DFT results

crystal, space group, functional, result
CrRh2Au, #123, DFT-r2SCAN, unscreened free-carrier plasma energy ħω_p 5.19 eV; lowest unscreened intraband plasma energy over electric-field directions 3.40 eV; position of the lowest plasmon resonance 10.26 eV; −ε1/ε2 at 633 nm 0.49; αs (opaque sample) 28 %; luminous transmittance of a 10 nm thick film 14 %
Cu4SnSb, F-43m, DFT-r2SCAN, unscreened free-carrier plasma energy ħω_p 7.40 eV; position of the lowest plasmon resonance 14.77 eV; −ε1/ε2 at 633 nm 0.45; αs (opaque sample) 26 %; luminous transmittance of a 10 nm thick film 14 %; average interband dielectric loss factor ε″ over the 800–2500 nm band 33
Ag5ZnAl6, C2/m, DFT-r2SCAN, unscreened free-carrier plasma energy ħω_p 7.31 eV; lowest unscreened intraband plasma energy over electric-field directions 6.26 eV; position of the lowest plasmon resonance 13.10 eV; −ε1/ε2 at 633 nm 0.94; αs (opaque sample) 21 %; luminous transmittance of a 10 nm thick film 20 %
ScNi4B, #191, DFT-r2SCAN, unscreened free-carrier plasma energy ħω_p 3.86 eV; lowest unscreened intraband plasma energy over electric-field directions 2.98 eV; position of the lowest plasmon resonance 14.50 eV; −ε1/ε2 at 633 nm 0.33; αs (opaque sample) 35 %; luminous transmittance of a 10 nm thick film 20 %
Zr2CP, R-3m, DFT-r2SCAN, unscreened free-carrier plasma energy ħω_p 5.01 eV; lowest unscreened intraband plasma energy over electric-field directions 3.53 eV; position of the lowest plasmon resonance 19.40 eV; αs (opaque sample) 52 %; luminous transmittance of a 10 nm thick film 29 %; width of the hyperbolic region 0.25 eV
Pd5AlSb, P4/mmm, DFT-r2SCAN, unscreened free-carrier plasma energy ħω_p 3.53 eV; lowest unscreened intraband plasma energy over electric-field directions 3.12 eV; −ε1/ε2 at 633 nm 0.53; αs (opaque sample) 34 %; luminous transmittance of a 10 nm thick film 20 %; width of the hyperbolic region 0.00 eV
Mg6In5Bi, #65, DFT-r2SCAN, unscreened free-carrier plasma energy ħω_p 7.84 eV; lowest unscreened intraband plasma energy over electric-field directions 7.17 eV; position of the lowest plasmon resonance 11.57 eV; −ε1/ε2 at 633 nm 1.1; αs (opaque sample) 17 %; luminous transmittance of a 10 nm thick film 16 %
Mg6Rh5Bi, #71, DFT-r2SCAN, unscreened free-carrier plasma energy ħω_p 4.28 eV; lowest unscreened intraband plasma energy over electric-field directions 3.69 eV; position of the lowest plasmon resonance 14.92 eV; −ε1/ε2 at 633 nm 0.63; αs (opaque sample) 35 %; luminous transmittance of a 10 nm thick film 30 %
ScMgZrAg, #99, DFT-r2SCAN, unscreened free-carrier plasma energy ħω_p 3.77 eV; lowest unscreened intraband plasma energy over electric-field directions 2.96 eV; position of the lowest plasmon resonance 12.17 eV; −ε1/ε2 at 633 nm 0.49; αs (opaque sample) 36 %; luminous transmittance of a 10 nm thick film 23 %
In3Ga3Sn8, Immm, DFT-r2SCAN, unscreened free-carrier plasma energy ħω_p 5.99 eV; lowest unscreened intraband plasma energy over electric-field directions 5.90 eV; position of the lowest plasmon resonance 12.89 eV; −ε1/ε2 at 633 nm 1.3; αs (opaque sample) 16 %; luminous transmittance of a 10 nm thick film 12 %
Th5Sn3, P63/mcm, DFT-r2SCAN, unscreened free-carrier plasma energy ħω_p 2.82 eV; lowest unscreened intraband plasma energy over electric-field directions 2.31 eV; position of the lowest plasmon resonance 14.37 eV; −ε1/ε2 at 633 nm 0.07; αs (opaque sample) 42 %; luminous transmittance of a 10 nm thick film 21 %
YZrBi, #129, r2SCAN+rVV10, unscreened free-carrier plasma energy ħω_p 3.26 eV; lowest unscreened intraband plasma energy over electric-field directions 1.82 eV; position of the lowest plasmon resonance 15.24 eV; αs (opaque sample) 53 %; luminous transmittance of a 10 nm thick film 34 %; width of the hyperbolic region 0.00 eV
CaAu4Al3, P4/mmm, DFT-r2SCAN, unscreened free-carrier plasma energy ħω_p 6.18 eV; lowest unscreened intraband plasma energy over electric-field directions 3.89 eV; position of the lowest plasmon resonance 10.38 eV; −ε1/ε2 at 633 nm 1.1; αs (opaque sample) 23 %; luminous transmittance of a 10 nm thick film 26 %
Ba2Pt4Ga3Bi, #115, DFT-r2SCAN, unscreened free-carrier plasma energy ħω_p 3.97 eV; lowest unscreened intraband plasma energy over electric-field directions 2.04 eV; position of the lowest plasmon resonance 11.76 eV; −ε1/ε2 at 633 nm 0.74; αs (opaque sample) 37 %; luminous transmittance of a 10 nm thick film 32 %
Ca3Au4In4, #71, DFT-r2SCAN, unscreened free-carrier plasma energy ħω_p 4.36 eV; lowest unscreened intraband plasma energy over electric-field directions 3.79 eV; position of the lowest plasmon resonance 11.09 eV; −ε1/ε2 at 633 nm 0.41; αs (opaque sample) 35 %; luminous transmittance of a 10 nm thick film 32 %
Sc4Pd2In5, #10, DFT-r2SCAN, unscreened free-carrier plasma energy ħω_p 3.81 eV; lowest unscreened intraband plasma energy over electric-field directions 2.69 eV; position of the lowest plasmon resonance 12.39 eV; −ε1/ε2 at 633 nm 0.27; αs (opaque sample) 39 %; luminous transmittance of a 10 nm thick film 29 %